Task: estimate the TASK result for a silicon vacancy (V_Si) near the interface of SiO$_{2}$ with (001)-oriented Si$_{0.75}$Ge$_{0.25}$ coherently strained to silicon (Si$_{0.75}$Ge$_{0.25}$ side of interface 1, d = 0.9 Å, NN = 2 O + 2 Si) (remark: one site in one model; shallow levels aren't counted; the defect moves or rebonds away from this site; includes a wider rearrangement of the stack).
Answer: stable charge state at the VBM of Si$_{0.75}$Ge$_{0.25}$ 0.00 e and thermodynamically stable charge state at E$_{F}$ = E$_{CBM}$ in Si$_{0.75}$Ge$_{0.25}$ -1 e